We ran DFT (LDA) on Al$_{2}$GaInP$_{4}$ in I$\bar{4}$ and found that its mixing energy relative to InAlP$_{2}$ and GaAlP$_{2}$ in the I$\bar{4}$2d structure is 6.769 meV atom⁻¹.